Computed values

PBEsol on HSE06 geometries run on rutile TiO2, substitutional iridium impurity at the titanium site (Ir_Ti), charge +2, spin 3/2, about D2h symmetry, nucleus: Ti with 6 O at 1.93 to 2.06 Å, 3.63 Å from the atom with the most spin, mean of 4 alike (remark: not checked against measurements) finished: quadrupole coupling eQVzz/h of ⁴⁷Ti = -19.3 MHz
DD-PBE0 on HSE06 geometries run on magnesium oxide MgO, scandium–titanium defect pair (Sc_Mg–Ti_Mg), charge 0, spin 3/2, about C2v symmetry, nucleus: Ti with 6 O at 2.17 to 2.23 Å, part of the defect and with the most spin (remark: not checked against measurements; the sign means little, as η is near 1) finished: quadrupole coupling eQVzz/h of ⁴⁷Ti = -22.5 MHz